DFT results

As2Ga3InSb2 [C2], titanium substituting for indium (Ti_In), 1/4 substitution; DFT-LDA (remark: doubtful: it includes the strain energy of another functional's geometry); energy of substitution 0.88 eV
Co2YZn [R3m], neutral zinc-site vacancy (V_Zn), 32-atom host supercell; GGA-PBEsol; density of states within about 0.4 eV of the Fermi energy 0.990 states/eV per atom; spin polarisation of the electronic states near the Fermi level -28.83 %; net spin magnetisation per cell 17.26 μ_B; largest local magnetic moment (spin contribution) 1.304 μ_B
Hf2O5Zn [Cmcm]; GGA-PBEsol; ΔH_f -3.05 eV per atom
CoPt3Si4Ti4 [Pm], silver substituting for platinum (Ag_Pt) (site 2 of 3), 1/6 substitution; r²SCAN+rVV10; density of states within about 0.4 eV of the Fermi energy 0.490 states/eV per atom